formula	space group	functional	remark	heat of formation [eV atom⁻¹]
IrNi4Ag3	P3m1	GGA-PBEsol	-	0.19
monoclinic Zn3Hg3Se5Te	C2/m	SCAN+rVV10	doubtful: it includes the strain energy of another functional's geometry	-0.18